{"compound": "(100) tetragonal rutile VO₂ surface", "system": "slab thickness = 11.3 Å", "method": "LDA", "surface energy per unit area [J/m²]": 0.99}
{"compound": "CdHgZnTe3", "space_group": "Imm2", "system": "(010) surface, 9.0 Å film", "method": "r2SCAN", "surface energy per unit area [J/m²]": 0.23}